First-principles data

Ca₆O₅F(010) surface (space group C2/m), 15.2 Å thick layer | r2SCAN+D3(BJ) | density of states within about 0.2 eV of the Fermi energy 0.134 states/eV per atom
Ni₃Pt₂(101) surface (space group I4/mmm), 10.6 Å thick layer | HSE06 | calculated electronic band gap 0.00 eV
RhTi₃(001) surface (space group Cmcm), 17.5 Å thick layer | r2SCAN | work function φ 4.24 eV
AuYCaGe (space group F4̄3m) | HSE06 | density of states within about 0.2 eV of the Fermi energy 0.249 states/eV per atom | Fermi velocity averaged over the Fermi surface 5.223 10⁵ m/s
Ga₂Cu₃Mg(101̄0) surface (space group P6₃/mmc), 3.6 Å thick layer | HISS (remark: doubtful: it includes the strain energy of another functional's geometry) | surface energy per unit area 1.30 J/m²
Ni₂Pd₃CoFe₂ (space group R3m), Li at the Ni position (Li_Ni) (next to 3 Fe, 6 Ni and 3 Pd), 12.5% Li substitution | MGGAC | density of states within about 0.4 eV of the Fermi energy 0.802 states/eV per atom | DOS spin polarization near E_F -58.69 % | total magnetic moment per cell 39.99 Bohr magnetons | largest local magnetic moment (spin contribution) 3.110 Bohr magnetons
Al₂Ru (space group Fddd), Mg at the Al position (Mg_Al), 1/16 substitution | PBEsol | calculated E_gap (HOMO-LUMO) 0.000 eV
Zn₂Hg₂CdTe₅(100) surface (space group I4̄m2), 8.9 Å thick layer | HISS | calculated electronic band gap 1.96 eV
Pd5NiGeSi2 (space group Amm2), (010) surface, 22.5 Å film | HSE03 | calculated electronic band gap 0.00 eV
Fe3Co2Pt (space group P-3m1) | EAM (force field) (remark: without LO-TO splitting) | maximum zone-center phonon frequency (no LO-TO splitting) 294 1/cm
ordered GaSe₀.₅S₀.₅ (space group Pmn2₁), As at the Se position (As_Se) (site 1 of 2), 1/8 substitution | HSE06+D3(BJ) (remark: doubtful: it includes the strain energy of another functional's geometry) | substitutional energy 1.96 eV
V₃HfC₄(112̄0) surface (space group R3̄m), 4.5 Å thick layer | r2SCAN+SOC | work function φ 4.11 eV
Ni₉Ti₂Sb (space group P4/mmm), Si at the Sb position (Si_Sb), 1/4 substitution | PET-MAD-S 1.6 (machine-learned potential) | substitutional energy -1.19 eV
NiCoY₆Te₂ (space group Pm) | MACE-MPA-0 (machine-learned potential) | volume per atom 26.2 Å3/atom
HfSTe (space group Pm) | HSE06+D3(BJ) | density of states within about 0.4 eV of the Fermi energy 0.063 states/eV per atom
In₂RbCsO₂(010) surface (space group Cm), 7.1 Å thick layer | r2SCAN (remark: doubtful: the cells may differ in a second way, such as a distortion that only some of them made, so their differences needn't come from the stated change) | surface energy per unit area 0.24 J/m²
In7AlP2As6 (space group Pmm2), Sb substituting for P (next to 4 In), 1 in 4 | SOGGA11 | substitutional energy 0.77 eV
W2IrRh (space group I4/mmm), (100) surface, 5.8 Å film | HSE06 | calculated electronic band gap 0.00 eV
Mg₂BaN₂O₈ (space group P3̄) | MACE-MPA-0+D3(BJ) (machine-learned potential) | c44 13.26 GPa | frequency of the highest optical mode at Γ in the computed cell 955.5 1/cm | Poisson's ratio ν_H in the Hill approximation 0.317 | longitudinal wave velocity of the polycrystalline aggregate 5.240 km/s | aggregate shear-wave velocity V_S 2.714 km/s | θ_D from the mean sound velocity 375.9 K
ordered AlP₀.₆Sb₀.₄(100) surface (space group Imm2), 6.1 Å thick layer | HSE06 | surface energy per unit area 0.81 J/m²
Hf3Ge2 (space group P4/mbm), (101) surface, 9.7 Å film | HSE06 | work function φ 3.74 eV
TaBa₃NaO₆ (space group R3̄c), Hf at the Ta position (Hf_Ta), 1/4 substitution | r2SCAN | unit-cell parameter a 10.31 Å | lattice constant c 11.98 Å | average nearest-neighbor distance at the 6-coordinate dopant site 2.101 Å | relative change in mean atomic volume 0.723 %
AgAu₅Sb (space group P4/mmm), Si at the Sb position (Si_Sb), 1/4 substitution | PBEsol (remark: doubtful) | density of states within about 0.4 eV of the Fermi energy 0.347 states/eV per atom
NbBiBa₂O₆ (space group R3), neutral Ba self-interstitial (Baᵢ), 30-atom cell, μ_i = μ_i(pure element) | PBEsol | formation energy E_f 1.62 eV